| formula | symmetry | system | functional | result |
|---|---|---|---|---|
| orthorhombic BaBiO2Cl | Cmcm, #63 | biaxially strained by -1% in the (001) plane | DFT-LDA | lowest optical phonon at the zone centre (negative if imaginary) 79.38 cm⁻¹ |
| hexagonal Os | P63/mmc, #194 | - | PET-MAD-S 1.6 (machine-learned potential) | lowest optical phonon at the zone centre (negative if imaginary) 161.4 cm⁻¹ |
| SrCa2F6 | P-3m1 | -3.6% biaxial strain in the (0001) plane, other dimensions held | DFT (PBEsol) | lowest optical phonon at the zone centre (negative if imaginary) 100.1 cm⁻¹; mean electronic relative permittivity 2.369 |
| orthorhombic CaAl2HfO6 | Imm2, #44 | - | SevenNet-l3i5 (machine-learned potential) | lowest optical phonon at the zone centre (negative if imaginary) -150.1 cm⁻¹ |